First-principles data

α-cristobalite SiO2(101) surface with 4.9 single silanol groups per nm², C atom (in C4H12NOSi; bonded to 3 H and Si) of the adsorbed product of the step O-SiMe2(NMe2)* + N2O → O-SiMe(NMe2)(OMe)* + N2 (earlier: SiMe2(NMe2)2 binds at O-H and loses NMe2 as HNMe2), surface coverage 0.61 nm⁻²
functional: r2SCAN ΔSCF on r2SCAN+rVV10 geometries
remark: not checked against measurements; the product may have lower forms
C 1s core-level binding energy minus that of C bonded to 3 H and one Si in SiMe2(NMe2)2(g): 0.81 eV
C 1s BE shift (initial-state only, vs. C bound to 3 H and Si in (Me2N)2SiMe2 gas): 1.19 eV
final-state screening contribution to the C 1s core-level shift vs C bound to 3 H and one Si in gaseous bis(dimethylamino)dimethylsilane: -0.38 eV